First-principles data

- Zr2TlN MAX phase: PBEsol near-Fermi-level density of states (DOS, window half-width ≈ 0.2 eV) 0.427 states/eV per atom
- LaBiO4 [C2/c]: MACE-MPA-0 (machine-learned potential) cell volume per atom 15.3 A^3/atom
- YRu2Cd3 [P6/mmm], 20 GPa: HSE06 near-Fermi-level density of states (DOS, window half-width ≈ 0.2 eV) 0.673 states/eV per atom
- GdNiSi [I4_1md]: HSE06 cell volume per atom 18.4 A^3/atom
- Pb7Bi2 [P-31m]: MVS (remark: doubtful: the k-mesh, or the interpolation on it, may be too coarse) near-Fermi-level density of states (DOS, window half-width ≈ 0.2 eV) 0.593 states/eV per atom
- Cs2SrS2O8 [R-3m]: r2SCAN calculated Eg (direct) 6.550 eV
- Sr2MgS3 [P-3m1]: PBEsol electron effective mass m* 0.41 m0
- Fe2CoMn3Ni2 [R3m]: PBEsol (remark: doubtful) near-Fermi-level density of states (DOS, window half-width ≈ 0.2 eV) 1.284 states/eV per atom, spin polarization P close to the Fermi level -7.62 %, maximum site-projected spin moment 1.427 μB
- KTlI2 [R-3m]: r2SCAN Hill-averaged shear modulus GH 6.38 GPa, Young's modulus (Voigt–Reuss–Hill average) 16.63 GPa, elastic stiffness constant C11 22.26 GPa, elastic stiffness constant C12 7.82 GPa, elastic stiffness constant C13 12.16 GPa
- ordered NbCoSi0.5Ge0.5 [P-4m2], under uniaxial strain of +2.4% in the [001] direction, other dimensions fixed: SCAN calculated Eg (direct) 1.562 eV
- ordered In0.5Ga0.5Al2NAs2 [C2/m]: r2SCAN near-Fermi-level density of states (DOS, window half-width ≈ 0.4 eV) 0.219 states/eV per atom
- GdNiGa4Ge2 [R-3m]: r2SCAN near-Fermi-level density of states (DOS, window half-width ≈ 0.2 eV) 0.179 states/eV per atom, spin polarization P close to the Fermi level 7.70 %, maximum site-projected spin moment 6.802 μB